CoNiO₄, freestanding sheet, ε = +2% along the shortest lattice translation, zero transverse strain / HSE06 / maximum local spin moment: 1.034 Bohr magnetons
LuCo₃P₂ in P6/mmm, hexagonal / LDA / total magnetic moment per atom: 0.00 μ_B/atom
HfTiO₄ in I4̄m2, tetragonal / LDA / calculated band gap: 2.24 eV [expt.: HfTiO4 (orthorhombic, Pbcn): optical gap = 3.42 eV (film, as deposited, indirect allowed transition, XPS Hf:Ti 0.48:0.52, optical absorption)]
Zr₃P₂S₃ in P6̄2m, hexagonal / PET-OMat-S (machine-learned potential) (remark: without LO-TO splitting) / highest-frequency Γ mode without LO–TO splitting: 388 cm-1
Sn2GeSeTe2 in P3m1 / PET-OMat-S (machine-learned potential) / ΔHf: -0.26 eV/atom
orthorhombic La₂Ti₂O₇ in Cmc2₁, orthorhombic, -1.2% uniaxial deformation along [010] / WC / conduction-band effective mass: 1.38 m_e
Cu₂ZnHfO₄ in P3̄m1, trigonal / MACE-MPA-0 (machine-learned potential) / bulk modulus: 142 GPa
Ga₅AlN₆ in Cm, monoclinic / HSE06 / calculated min. direct gap: 3.596 eV